H-terminated Si(100)-(2×1) (one H per dimer atom), C atom (in C5H13O2Si; bonded to 2 H, C and Si) of the adsorbed product of the step Si-H* + Si(nPr)(OMe)3 → Si-Si(nPr)(OMe)2* + MeOH, coverage 0.85 per nm² / r2SCAN on r2SCAN+rVV10 geometries (remark: the product may have lower forms) / net Bader charge of the carbon atom in the ground state -0.69 e / final-state partial charge on C from Bader analysis, including the charge of the core hole -1.39 e / extra electrons in the adsorbate's Bader volumes with the core hole relative to the ground state (overestimate of charge transfer) 0.51
methyl-terminated amorphous SiO2 with residual OH (2.8 Si-CH3 and 1.4 OH per nm²), a model of SiOCH, reaction [C4H12NSi]* + Ru(acac)2(CO)2 → [C4H12NSi]Ru(acac)2(CO)* + CO (Ru(acac)2(CO)2 = bis(acetylacetonato)dicarbonylruthenium) at a full inhibitor layer of bis(dimethylamino)dimethylsilane (bound by SiMe2(NMe2)2 + H* → SiC4H12N* + C2H7N; 0.7 per nm²), 1.45 nm² cell, gas at 10 Pa / transition-state theory on r2SCAN+rVV10 (remark: not checked against measurements; one patch of a glass that a learned potential made; the slab may have a lower form; with estimated vibrations) / log10(A / s⁻¹) for the reaction from the adsorbed state at 250 °C 11.7 / log10 of the first-order rate constant for reaction of the adsorbed species, in s⁻¹, at 250 °C -9.7
amorphous In-Ga-Zn-O (In:Ga:Zn = 1:1:4), metal with a share of the trapped electrons at an O vacancy (charge 0) / r2SCAN ΔSCF (remark: not checked against measurements; a learned potential made the glass; some sites may ionize in a larger cell) / average In 3d binding energy shift for 6 sites occupied by In, with respect to the In average in the defect-free film -0.34 eV / lower end of the range of In 3d binding-energy shifts ΔE_b at 6 In sites (zero at the In mean of the film without defects) -0.82 eV / ΔBE(In 3d) relative to the In mean in the defect-free film (max of 6 In sites) 0.22 eV / dispersion (1 s.d.) of indium 3d core-level shifts among the 6 such sites occupied by indium 0.33 eV
the reaction SiBrI2* → SiI2* + Br* on Si-terminated tetragonal WSi2(112) / harmonic transition-state theory on optB88-vdW//rev-vdW-DF2 (remark: the same calculation in rev-vdW-DF2 missed its lab check on barriers; the saddle has no imaginary mode on a rigid slab) / log10(k_f/s⁻¹) at 200 °C 11.4 / log10(k_f/s⁻¹) at 300 °C 11.6 / log10(k_f/s⁻¹) at 400 °C 11.7
intermediate state in Si-O bond cleavage by OH⁻(aq) in SiO2 represented by the cluster Si(OH)2F-OSi(OH)3, 3 further explicit waters, etchant at 1 mol/L, associative path; at this point: adduct / ωB97M-V/SMD//B3LYP-D4 / Wiberg bond order between the central Si and the leaving O 0.56 / charge of the central Si in Knizia's intrinsic atomic orbital scheme 1.91 e / q_IAO(leaving O) -1.05 e
short-circuited metal-insulator-metal stack (metal: Ag(110), insulator: wurtzite AlN(0001)), 8 cation planes thick, fcc Ag strained to fit the film, abrupt single-domain model / PBEsol on r2SCAN+rVV10 geometries (remark: not checked against measurements; the electrode is strained by up to 7.0%; an electrode reconstructed) / internal electric field along the film normal (positive along the polarization) -7.4 MV/cm
CsCl-type IrAl(110) / 4 atomic planes of bcc Ta(110) / CsCl-type IrAl(110) junction, listed from the bottom up, matched at 4:6:4 surface cells, strained by up to 3.1%, each crystal's close-packed rows turned from the last one's by 16° then 16° / GGA-PBEsol (remark: the same calculation in r2SCAN missed its lab check; an idealized interface) / W_ad of the Ta/upper IrAl interface 4.34 J m-2
SiBr2I2_ads → SiBrI2_ads + Br_ads on silicon-terminated tetragonal MoSi2(112) / harmonic transition-state theory on r2SCAN+rVV10//rev-vdW-DF2 (remark: the same calculation in rev-vdW-DF2 missed its lab check on barriers; the barrier may be far too high, as the path may not begin at the reactant's lowest pose; the saddle is mainly another motion than the bond's breaking) / base-10 logarithm of the per-site reverse rate constant in s⁻¹ at 300 °C and unit coverages -5.9 / log₁₀ of the surface reaction probability per collision from the gas phase at 300 °C -1.9
bare a-InGaZnO4, In atom (bonded to 3 N, and to 2 O of the surface) of intact adsorbed In(NMe2)3, coverage 0.86 per nm² / PBEsol ΔSCF on r2SCAN+rVV10 geometries (remark: its lab check passed, but had no case like this; one small patch, and a learned potential made the glass; its calibration, in a metal, may not carry over) / In 3d5/2 core ionization energy (relative to the vacuum level of the surface with no adsorbate, calibrated using one experimental peak) 450.50 eV
F adatom on freestanding monolayer buckled arsenene / r2SCAN+rVV10 + spin-orbit coupling (remark: such values missed their lab check) / acceptor ionization energy (0/−1) 1.00 eV / trap depth E_c − E_t (0/−1) 0.80 eV / ε(0/-1) − E_vac -4.55 eV
gaseous CuF2, name: copper difluoride / ωB97M-V without VV10//ωB97X-D3(BJ) / permanent dipole moment (PDM) 0.00 D
amorphous In-Ga-Zn oxide (In:Ga:Zn = 2:2:1), Ga atom (bonded to 5 O at 1.83 to 2.19 Å), defect-free, quenched sample 4 / r2SCAN with semicore states (remark: such values missed their lab check; a learned potential made the glass; the sign means little, as η is near 1) / ⁷¹Ga quadrupolar coupling constant C_Q -12.8 MHz
capture of a free electron by vapor-phase PCl2(SH) with dissociation to PCl2⁻ + SH / PBE0-D3(BJ)//ωB97X-D3(BJ) (remark: not checked against measurements) / thermodynamic threshold (T = 0 K) 1.13 eV
HfSiO4 (I41/amd), vacancy of O next to interstitial H, charge -2, spin 1/2, about C1 symmetry, nucleus: H with 2 Hf at 1.86 to 2.02 Å, 1 Si at 2.01 Å and 1 O at 2.11 Å, part of the defect, 1.86 Å from the atom with the most spin / HSE / isotropic hyperfine constant a of the ¹H nucleus -11.2 MHz / ¹H dipolar hyperfine coupling T (A∥ = a_iso + 2T) -5.97 MHz / Voronoi spin population of the atom 0.122 electrons / PAW-sphere s spin population of the atom -0.003 electrons / spin-up minus spin-down p occupation in the atom's PAW sphere 0.002 electrons
gas-phase reaction AsHCl2 → AsCl2 + H / ωB97M-V//PBE0-D3(BJ) / BDE at 298 K 271.4 kJ/mol / ΔG (298 K, 1 bar) 238 kJ/mol / ΔG (500 K, 1 bar) 215 kJ/mol / ΔG (700 K, 1 bar) 191 kJ/mol
gaseous Ge(OMe), name: methoxogermanium / binary-encounter-Bethe (BEB) theory on Hartree-Fock orbitals with an ωB97M-V threshold (remark: not checked against measurements) / k_ion (Maxwellian electrons, k_BT = 2 eV) 8.8e-16 m³/s / k_ion (Maxwellian electrons, k_BT = 3 eV) 4.1e-15 m³/s / k_ion (Maxwellian electrons, k_BT = 5 eV) 1.7e-14 m³/s / k_ion (Maxwellian electrons, k_BT = 10 eV) 6.8e-14 m³/s